Calculated properties

Compound & Space group & System & Method & Remark & Result & experiment \\
\hline
HfTaPd6 & P6_3/mmc, hexagonal & - & r²SCAN & - & enthalpy of formation -0.66 eV/atom & - \\
Nb3N2 & R-3c, rhombohedral & - & HSE06 & - & magnetic moment per atom 0.00 μ_B/atom & - \\
monoclinic zirconium(IV) oxide & P2_1/c, monoclinic & - & Boltzmann equation in the hybrid HSE06 & - & fractional contribution of the wave-like channel to κ_ph at T = 300 K (BTE, HSE06 force constants) 4.47 %; highest-to-lowest directional ratio of lattice thermal conductivity κ_l at 300 K obtained by solving the BTE with HSE06 1.18; lattice thermal conductivity along the least conductive direction at 300 K (BTE, HSE06) 9.11 W m⁻¹ K⁻¹; average phonon linewidth as a percentage of frequency at 300 K from a BTE calculation at the HSE06 level 1.63 %; orientation-averaged phonon thermal conductivity at 300 K calculated with the HSE06 hybrid functional 10.21 W m⁻¹ K⁻¹ & thermal conductivity = 7.1 W/(m K) (monoclinic, ceramic, 298 K, undoped) \\
Sc2SiS & I4_1/amd, tetragonal & temperature: 300, grain: 20 & r2SCAN+rVV10 & - & Γ_4ph/Γ_total of heat-carrying phonons at 300 K (r2SCAN, BTE) 11.0 %; phonon mean free path at 50% cumulative lattice thermal conductivity at 300 K (BTE, r2SCAN) 44.1 nm & - \\
NdAg8Zn4 & I4/mmm & (110) surface & r²SCAN & - & specific surface energy 1.00 J m-2 & - \\
Sc2NH & P3m1, trigonal & - & r2SCAN+rVV10 & the magnetic order is undecided & magnetic moment per atom 0.17 μ_B/atom & - \\
LaIr2Zn2 & P4/mmm, tetragonal & - & r2SCAN, intrinsic part, bands filled at 300 K & - & collinear spin Hall conductivity from r2SCAN with spins parallel to the spin current 358 ħ/e S/cm; r2SCAN SHC 632 ħ/e S/cm & - \\
InAlSe2 & I4/mcm & - & r²SCAN & - & ρ_calc 4.77 g cm⁻³; signed distance to the hull of all other phases (positive above) 50 meV per atom; cohesive energy of the solid 3.56 eV/atom; DOS at the Fermi level 0.01 per eV per atom & - \\
LaPdSb & P63/mmc & - & r2SCAN+rVV10 & - & bulk elastic modulus 89 GPa & - \\
CaScSbTe & P6_3mc, hexagonal & - & r2SCAN+rVV10 with the gap of HSE06, with independent particles & - & k (film, λ = 365 nm) 1.68; film refractive index at 365 nm 3.16 & - \\
iron(III) oxyfluoride & P4_2/m, tetragonal & - & r2SCAN+U & - & modulus of rigidity 67 GPa; tensile modulus 173 GPa & - \\
bismuth magnesium titanate & R3, rhombohedral & - & r2SCANh & - & cell volume per atom 12.5 Å^3/atom & - \\
HfZr2C2 & C2/c, monoclinic & - & the Boltzmann equation for a metal (on r2SCAN's electron-phonon coupling, with PBEsol's spin-orbit correction) & - & electron mean free path λ at 300 K (r2SCAN, with any SOC correction) 5.8 nm; phonon-limited electrical resistivity at 300 K (r2SCAN, including any spin-orbit correction) 31.45 micro-ohm cm; ρ(300 K) for 8 nm × 8 nm wire (r2SCAN, SOC-corrected where applicable) 38.9 micro-ohm cm; r2SCAN Drude scattering time τ of electrons at 300 K, including any SOC correction 11.6 fs; ratio of worst-direction to best-direction resistivity in r2SCAN, after any SOC correction 1.90; lowest principal value of ρ_e-ph at 300 K from r2SCAN with any correction for spin-orbit interaction 26.21 micro-ohm cm & - \\
YSiB & P-6m2, hexagonal & - & r²SCAN & - & enthalpy of formation -0.71 eV/atom & - \\
ZrTi2O6 & P1, triclinic & - & r²SCAN & - & modulus of rigidity 68 GPa; tensile modulus 180 GPa & - \\
Ti3CdC2 & P6_3/mmc, hexagonal & - & isotropic Eliashberg theory in r2SCAN & - & T_c from the isotropic Eliashberg equations using r2SCAN with any SOC correction applied 0.0 K & - \\
Nb3Mo3AlSn & R3, rhombohedral & (10-11) surface plane & r²SCAN & - & specific surface energy 2.38 J m-2 & - \\
chalcopyrite BeSiAs2 & I-42d, tetragonal & (101) surface plane & r²SCAN & - & specific surface energy 1.07 J m-2 & - \\
Sc2TiN3 & Immm, orthorhombic & spin-orbit: if heavy & r²SCAN & - & ρ(300 K) for 8 nm × 8 nm wire (r2SCAN, SOC-corrected where applicable) 27.4 micro-ohm cm & - \\
ordered GeSe0.5S0.5 & P2_1/m, monoclinic & - & r²SCAN & - & r2SCAN high-frequency relative permittivity 12.07 & - \\
Cs6SiS4 & P6_3mc, hexagonal & wavelength: 633, thickness: 10 & PBEsol, from the optical spectrum & - & free-carrier plasma energy 1.16 eV & - \\
FePtO4 & I4_1md, tetragonal & - & r2SCAN+U, with independent particles & - & k (film, λ = 365 nm) 1.05; film refractive index at 365 nm 2.91 & - \\
LaZrTa3O11 & C2, monoclinic & - & r²SCAN & - & cell volume per atom 13.4 Å^3/atom & - \\
Bi3W2AsO12 & P1, triclinic & - & r²SCAN & - & ρ_calc 8.37 g cm⁻³; signed distance to the hull of all other phases (positive above) 15 meV per atom; cohesive energy of the solid 5.12 eV/atom & - \\